Simulation summary

We ran HSE06 on CuHg2GaTe4 (space group I-42m) and found that its calculated E_gap is 0.52 eV.

When the neutral Sn_In defect (next to 1 In, 6 Ni and 2 Sn) in orthorhombic SnInNi2 (space group Pmm2, No. 25) (24-atom cell, from the pure elements) is calculated with PBEsol, the E_form is -0.11 eV.

When a neutral Ga-on-Sb antisite (next to 3 Al and 1 Ga) in GaAl2Sb3 (space group P2) (24-atom cell) is calculated with r2SCAN, the average nearest-neighbor outward relaxation at the defect site is -0.114 Å and the maximum host-atom displacement is 0.165 Å.

When Ni3Cu7 (space group C2/m) is calculated with MACE-MPA-0 (machine-learned potential) (remark: without LO-TO splitting), the highest optical phonon frequency at Γ is 246 cm^-1.

We ran SevenNet-l3i5 (machine-learned potential) on the neutral Al_Ge defect in hexagonal Al3PtY3Ge2 (space group P-62m, No. 189) (27-atom cell, from the pure elements) and found that its E_form is 0.86 eV.

When tetragonal ZnRhMg (space group I4/mmm, No. 139) is calculated with PBEsol+DMFT, the largest long-lived d-shell local moment in the paramagnetic state is 0.035 Bohr magnetons, the largest unscreened (instantaneous) d-shell local moment is 0.911 Bohr magnetons and the quasiparticle mass renormalization is 1.047.

When the neutral Cu_i defect in orthorhombic Ga4CuAu3Sr2 (space group C222, No. 21) (30-atom cell) is calculated with r2SCAN+SOC, the electronic density of states near the Fermi level (within about 0.4 eV) is 0.386 states/eV per atom.

We ran r2SCAN on hexagonal Ni3SrGe2 (space group P63/mmc, No. 194) and found that its electronic density of states near the Fermi level (within about 0.4 eV) is 0.522 states/eV per atom.

We ran rev-vdW-DF2 on the Fe_Mo defect (next to 3 S and 3 Se) in trigonal MoSSe (space group P3m1, No. 156) (1 in 12) and found that its net μ_spin per cell is 2 Bohr magnetons and its maximum local spin moment is 1.739 Bohr magnetons.

We ran PBEsol on P substituting for O in YCu3O4 (space group Pm-3n) (1 in 16) and found that its electronic density of states near the Fermi level (within about 0.4 eV) is 0.389 states/eV per atom.

We ran PBEsol on a (010)-oriented film of CuP4 (about 7 Å thick) and found that its vacuum work function is 5.09 eV.

When the (101) surface of BaFe2Si2 (space group I4/mmm) (15.2 Å film) is calculated with PBEsol, the surface energy γ is 1.39 J/m².